First-principles data

crystal & system & theory & remark & C$_{11}$ [GPa] & C$_{12}$ [GPa] & C$_{13}$ [GPa] & C$_{33}$ [GPa] & C$_{44}$ [GPa] \\
\hline
wurtzite GaN alloyed with Er at 25% of the cation sites & fully relaxed, single Ga$_{36}$Er$_{12}$N$_{48}$ SQS, single domain & r2SCAN+rVV10 & not checked against measurements & 268 & 134 & 118 & 254 & 72 \\